First-principles data

DFT-r2SCAN gives Zn3PAs [Cmme, #67] (at 16 GPa) a volume of 16 Å³/atom. DFT-PBE gives the lead tin selenide Pb3SnSe4 [P4/mmm, #123] (+2.4% uniaxial strain along [110]) (remark: doubtful: the gap is so narrow that the bands may be crossed or inverted) a calculated band gap of 0.0 eV. WC gives the lutetium aluminum oxide LuAlO3 [Imma, #74] (+4.5% shear strain between [100] and [010]) a calculated smallest direct gap of 4.598 eV. DFT (LDA) gives the titanium platinum nickel silicide TiPtNi2Si4 [Pm, #6] (at 5 GPa) (remark: doubtful: the average over energy may be far from the value at the Fermi level itself, and can even change the other way) a density of states within about 0.2 eV of the Fermi level of 0.553 states/eV per atom.